{"formula": "free-standing (101) slab of polar orthorhombic (Pca21) ZrO2 with 8 cation layers", "case": "polar axis along c, 3 O per surface replaced by 2 F each, per 37 Å² cell", "xc": "one-shot HSE06 on r²SCAN+rVV10 orbitals and geometries", "remark": "not checked against measurements; includes the effect of the field from its faces' net charge; it may have no barrier to the lower form; only metastable", "excess energy per surface area (mean of both faces, relative to the crystal and free HF and H2O at 0 K) [J/m²]": -0.773, "energy relative to the bulk monoclinic (P21/c) phase and free HF and H2O at 0 K [meV per cation]": -161.3, "energy change from the bare film (per O replaced by 2 F, taking up HF and giving off H2O, negative if favorable) [eV]": -1.970}
{"formula": "a free-standing (011) film of 8 cation layers cut from polar orthorhombic (Pca21) HfO2", "case": "polar axis c, with 3 × (O added as a peroxide) on each face per 37 Å² cell", "xc": "r²SCAN on r²SCAN+rVV10 geometries", "remark": "not checked against measurements; includes the effect of the field from its faces' net charge", "excess energy per surface area (mean of both faces, relative to the crystal and free O2 at 0 K) [J/m²]": 2.508, "energy relative to the bulk monoclinic (P21/c) phase and free O2 at 0 K [meV per cation]": 788.4}